{"compound": "CaBe2Ge2-type Pd2Sb2Sr", "system": "Cu at infinite dilution", "method": "DFT (r2SCAN)", "remark": "it replaces Pd", "dissolution enthalpy under solute-saturated conditions [eV]": 0.05, "change in volume on solute incorporation [Å³ per solute atom]": -2.1}
{"compound": "intermetallic CaSc3Rh4 (01-12)", "space_group": "R-3m", "system": "top layer CaSc, then 2 Rh and, on the other side, top layer 2 Rh, then 2 Sc", "method": "DFT (r2SCAN)", "surface energy γ̄ (mean of top and bottom surfaces) [J/m^2]": 1.78, "directionally averaged mean tensile surface stress f [N/m]": 2.5}
{"compound": "Tl2Cu2Hf3Se8", "space_group": "C2/m", "system": "(100) surface, ending in Se over Tl", "method": "r²SCAN+rVV10", "computed surface gap [eV]": 0.79}
{"compound": "ordered In0.5Ga0.5N", "space_group": "I-42d", "system": "In vacancy", "method": "r²SCAN with HSE06 band edges", "remark": "further charges may be stable", "number of unpaired electrons per defect of charge +3": 0.00, "number of unpaired electrons per defect of charge -1": 2}
{"compound": "Sc3IrZn2", "space_group": "Cmmm", "system": "(110) surface, ending in Sc over Zn, Sc and Ir", "method": "DFT (r2SCAN)", "electron work function [eV]": 3.36}
{"compound": "titanium nickel gallium antimonide Ti2Ni2GaSb", "space_group": "I-42d", "system": "(1 1 2) surface, top layer Ti, then Ti and 2 Ni and, on the other side, top layer GaSb, then 2 Ni", "method": "DFT (r2SCAN)", "surface energy γ̄ (mean of top and bottom surfaces) [J/m^2]": 1.83, "directionally averaged mean tensile surface stress f [N/m]": 0.5}
{"compound": "Ga2GeN4Zn", "space_group": "I-42m", "system": "C atom occupying a N lattice site", "method": "r²SCAN with HSE06 band edges", "zero-phonon transition energy for electron capture by the q = 0 defect [eV]": 1.65, "relaxation energy E_rel (electron capture, initial charge 0) [eV]": 0.51, "mean phonon energy Eph for capture of an electron by the 0 charge state [meV]": 62, "lower bound on the electron–phonon coupling strength (Huang–Rhys S) for electron capture at defect charge 0": 8.3, "classical barrier for nonradiative electron capture in the 0 charge state [eV]": 0.63, "free-to-bound emission peak (radiative electron capture, initial q = 0) [eV]": 1.14}
{"compound": "zinc oxide ZnO", "space_group": "P63mc", "system": "Mn_i diffusion, wurtzite, 2+ charge state, unpaired electrons: 5", "method": "hybrid DFT (HSE06)", "migration barrier in all three dimensions [eV]": 0.66}